| compound | space group | system | method | result |
|---|---|---|---|---|
| monoclinic TaW$_2$Co$_2$NiB$_3$ | P2$_1$/c | face: (1 0 0) | r²SCAN | E$_{surf}$ of the energetically most favourable (100) termination 3.18 J/m^2 |
| monoclinic SrTh$_2$Zr$_6$N$_9$ | C2/m | face: (1 0 0) | r²SCAN | E$_{surf}$ of the energetically most favourable (100) termination 1.12 J/m^2; work function of the most stable (100) termination 1.62 eV |
| Th3P4-type Th$_3$As$_4$ | - | face: (1 0 0) | r²SCAN+rVV10 | E$_{surf}$ of the energetically most favourable (100) termination 1.19 J/m^2 |
| hexagonal HoScRe$_3$Os | P6$_3$mc | face: (1 0 0) | r²SCAN | E$_{surf}$ of the energetically most favourable (100) termination 1.85 J/m^2; work function of the most stable (100) termination 3.09 eV |